First-principles data

Within hybrid DFT (HSE06), tetragonal Na2TlPSe4 [I-42m, No. 121] (at 2 GPa) is found to have a minimum optical phonon frequency ω_min at the Γ point (imaginary modes negative) of 19.92 cm-1.